First-principles data

## tetragonal CaGeP2 (I-42d, no. 122)
SevenNet-0+D3(BJ) (machine-learned potential) results
remark: doubtful: it relaxed to a cell whose proportions differ from the given one's by over 8%
V/N: 21 Å3/atom

## IrNiCu (I4mm)
AM05 results
V/N: 12 Å3/atom